CHCHCCHCH* → CHCHC* + C2H2* on Mo(110) / harmonic transition-state theory on RPBE//rev-vdW-DF2 / base-10 logarithm of the forward reaction rate constant in s⁻¹ at 200 °C: 6.9 / base-10 logarithm of the forward reaction rate constant in s⁻¹ at 300 °C: 8.0 / base-10 logarithm of the forward reaction rate constant in s⁻¹ at 400 °C: 8.8 / lg(k_rev/s⁻¹) at 300 °C, site-normalised, unit coverages: 0.8
the reaction (CH3)3CNH2* → CH3C(CH2)(CH3)NH2* + H* on Ru(0001) / rev-vdW-DF2 / carbon-hydrogen distance in the activated complex (bond being broken): 1.55 Å / ν_imag of the transition state (magnitude, slab frozen): 984 cm-1 / net QTAIM charge on the adsorbate in the transition state: -0.04 e / ZPE correction to Ea,fwd: -0.16 eV
monoclinic hafnium dioxide, titanium replacing hafnium (TiHf), isotropic average, with 1e20 neutral defects per cm³ / r²SCAN + T-matrix and Boltzmann transport (remark: this method missed its lab check; the host's anharmonic force constants fit less well than usual) / lattice thermal conductivity κL at room temperature for a boundary mean free path of 20 nm: 5.09 W/m-K / lattice thermal conductivity κL at room temperature for a boundary mean free path of 100 nm: 7.86 W/m-K / lattice thermal conductivity κL at room temperature for a boundary mean free path of 1000 nm: 10.9 W/m-K
amorphous Al2O3 with 7.2 OH per nm², B atom (in B2H6; bonded to 4 H) of reacted B2H6 (rearranged), coverage 0.90 per nm² / HSE06 ΔSCF on r²SCAN+rVV10 geometries (remark: its lab check passed, but had no case like this; one small patch, and a learned potential made the glass; the surface is metastable, as it has a lower form; other products may be lower) / B 1s BE (vs. E_vac of the adsorbate-free surface, one-point calibration to experiment): 193.44 eV
Nb in Im-3m, jump of one solute Ir atom into a neighboring Nb vacancy, 2.86 Å jump with fractional vector 0.5, 0.5, 0.5 / PBEsol + a wind-force scattering model (remark: the same calculation in r2SCAN missed its lab check; its sign is often wrong in transition metals) / electromigration wind-force coefficient K, Z*_wind × ρ, with j parallel to the jump vector (negative = force in the direction of electron flow): 71 micro-ohm cm
the aqueous cleavage of the Ge-H bond of GeH(GeH3)(OH)-H (a cluster model of germanium) by HF, 3 further explicit waters, etchant at 1 mol/L, direct path with no adduct / ωB97M-V/SMD//B3LYP-D4 (remark: this method missed its lab check; ωB97M-V's barriers for Ge and SiGe are far above those from measured etch rates) / maximum Gibbs energy rise from the reactants or any minimum to a later transition state at 25 °C: 124.6 kJ/mol / log10(k_Eyring/s⁻¹) per bond at 25 °C with 1 mol/L etchant: -9.0 / log_10 of the per-bond second-order Eyring rate constant (M⁻¹ s⁻¹) at 25 °C in the dilute limit: -9.0
Ba-doped Pbcn HfO2 (3.12 cat.% Ba) with compensating O vacancies on 1.56% of O sites, -3% biaxial strain relative to the polar phase's (001) plane, lowest-energy orientation for this phase, one Hf31BaO63 SQS cell / GGA-PBEsol (remark: not checked against measurements) / shortest lattice parameter of the pseudocubic cell: 4.870 Å / intermediate axis length of the pseudocubic unit cell: 5.091 Å / longest edge of the pseudocubic cell: 5.795 Å
Co(CH2CHCH2)(CO)3 adsorbed on Co/Si-terminated CoSi(100) precovered with 14.1 Si per nm², 1.56 nm² cell / rev-vdW-DF2 (remark: this method missed its lab check on clean surfaces; an adsorbed state may be short-lived; it binds differently on the clean surface) / adsorption energy penalty vs. the clean surface (positive = weaker binding): 1.42 eV
methylated a-SiO2 slab modeling SiOCH, bearing 2.8 Si-CH3 groups and 1.4 OH groups per nm², tricarbonyl(1,3-cyclohexadiene)ruthenium adsorbed on a full inhibitor layer of (dimethylamino)trimethylsilane (bound by SiMe3(NMe2) + H* → SiC3H9* + C2H7N; 0.7 per nm²), 10 Pa gas pressure, 1.45 nm² cell / transition-state theory on r²SCAN+rVV10 (remark: not checked against measurements; one patch of a glass that a learned potential made; the slab may have a lower form; with estimated vibrations) / log10 θ_mol,eq (fractional, non-reactive) at 250 °C: -8.8
Si(110), with one H on each top Si atom, etch step (*Si)(*SiH)SiCl2 + HCl(g) → (*Si)SiCl3 + *SiH2 (HCl breaking the Si-Si chain bond; once the site has reacted with 1 HCl), 1.25 nm² cell / r²SCAN+rVV10 / d(Si–Cl) of the new bond in the product: 2.14 Å / d(Si–H) of the new bond in the product: 1.51 Å
La3B2N4 in Immm, No. 71, r2SCAN-optimized geometry with lattice parameters a < b < c / HSE06 / G/A (ballistic) across (111): 0.189 ×10¹⁵ S/m²
isolated K⁰–La⁰ atom pair, lowest state found, impact parameter b = 0, vs. Ecm / scalar-relativistic LDA (remark: not checked against measurements) / minimum internuclear distance at a collision energy of 1000 eV: 0.602 Å / minimum internuclear distance at a collision energy of 3000 eV: 0.4153 Å
gas-phase ion-pair formation e⁻ + Al(NEt2)3 → Al(NEt2)2⁻ + NEt2⁺ (rearranged) + e⁻ / r²SCAN-D4//ωB97X-D3(BJ) (remark: not checked against measurements) / thermodynamic energy threshold E_thr at 0 K: 7.81 eV
gas-phase ion-pair formation e⁻ + GeH(NMe2) → GeH⁺ + NMe2⁻ + e⁻ / ωB97M-V//ωB97X-D3(BJ) (remark: not checked against measurements) / thermodynamic energy threshold E_thr at 0 K: 10.48 eV
perovskite-type CaHfO3, Pnma, cell relaxed at zero pressure, pseudocubic frame with a ≤ b ≤ c / r²SCAN+rVV10 (remark: this method missed its lab check) / soft phonon frequency for polarization along a: 91 cm-1 / frequency of the b-polarised soft phonon: 192 cm-1 / soft-mode frequency along the c axis: 192 cm-1 / Δε_soft/ε_ion along a: 0.21 / fraction of the b-axis ionic permittivity due to the soft mode: 0.26 / relative weight of the soft mode in the phonon part of the permittivity (E ∥ c): 0.26
atomic H adsorbed on Si-terminated tetragonal MoSi2(112) precovered with 4.0 N(CH3)2 per nm², surface cell area 1.24 nm² / RPBE//rev-vdW-DF2 (remark: the same calculation in rev-vdW-DF2 missed its lab check on clean surfaces) / E_form (ref. H2(g)): -0.24 eV / adsorption energy penalty vs. the clean surface (positive = weaker binding): 0.23 eV
lone Pd atom on a substrate-free pristine 1H-MoS2 single layer, transition-state structure for through-plane migration across the sheet / r²SCAN+rVV10 (remark: the top is a crossing of two electronic states) / atom–sheet distance, measured from the sheet's mid-plane: 0.30 Å / q_Bader(Pd): 0.08 e / Pd magnetic moment (Hirshfeld): 0.37 μ_B / total spin moment M_tot: 2 μ_B / shortest Pd-S distance: 2.28 Å / shortest Pd-Mo distance: 2.40 Å
amorphous HfSiO4, reaction Hf-O + H2 → Hf-H + H-O of one molecule with one Hf-O bond, at one 2.06 Å bond picked as typical, with the attacked Hf bonded to 6 O, and the leaving O to 3 Hf at angles of 111° and 115° to the bond / PBE0-D3(BJ) on r²SCAN+rVV10 geometries (remark: not checked against measurements; a learned potential made the glass; the search is unsure in glasses with a metal) / energy of the pre-reaction complex relative to the gas-phase molecule and the bare glass: -0.05 eV
an isolated pair of neutral Sc and Pb atoms, lowest electronic state found / scalar-relativistic r²SCAN / highest occupied molecular orbital energy at a separation of 0.7 Å: -3.23 eV / highest occupied molecular orbital energy at a separation of 0.8 Å: -3.40 eV / highest occupied molecular orbital energy at a separation of 0.9 Å: -3.60 eV / highest occupied molecular orbital energy at a separation of 1 Å: -3.71 eV / highest occupied molecular orbital energy at a separation of 1.1 Å: -3.63 eV / highest occupied molecular orbital energy at a separation of 1.2 Å: -4.08 eV
gas-phase dissociation MoO2(NMe2) → MoO(NMe2) + O / r²SCAN-D4//ωB97X-D3(BJ) (remark: not checked against measurements) / dissociation energy at 0 K: 6.83 eV
amorphous gallium zinc oxide with an atomic Ga:Zn ratio of 1:2, Zn atom (bonded to 4 O; 3.41 Å from the defect) at an O vacancy holding two H (charge 0; as two H on metals; the missing O was bonded to 1 Ga and 3 Zn; nearest metals Zn at 1.6 Å, Ga at 1.9 Å, Zn at 1.9 Å, Zn at 3.0 Å and Zn at 3.2 Å) / LAK on r²SCAN geometries (remark: such values missed their lab check; a learned potential made the glass) / ⁶⁷Zn quadrupole coupling constant (C_Q): 33.1 MHz
reaction AlH(Cp)* → Al(Cp)* + H* on Al-terminated Al3Ta(110) / rev-vdW-DF2 (remark: this method missed its lab check; the saddle is mainly another motion than the bond's breaking; the top lies below the separated reactants or products) / energy barrier for the surface reaction from the adsorbed initial state: 0.47 eV
gaseous RhH2F⁺, quartet, rearranged, cation of: fluorodihydridorhodium / ωB97X-D3(BJ) (remark: a ground state's spin is unsure) / stockholder (Hirshfeld) charge on Rh: 0.98 e / q_Hirshfeld per H atom: 0.09 e / stockholder (Hirshfeld) charge on F: -0.17 e / Hirshfeld spin on Rh: 2.52 / Hirshfeld spin population on each H atom: 0.03 / Hirshfeld spin on F: 0.42
ZrO2, tetragonal, S.G. P42/nmc, cation sites 6.25% Sr and 6.25% Mo, zero external stress, random alloy modelled by one Zr28Sr2Mo2O64 SQS / r²SCAN+rVV10 (remark: this method missed its lab check) / mean static dielectric constant at fixed strain: 36.8 / lowest principal clamped static permittivity ε^S: 23.6 / intermediate principal static dielectric constant at constant strain: 41.1 / highest principal component of the static clamped-strain permittivity: 45.8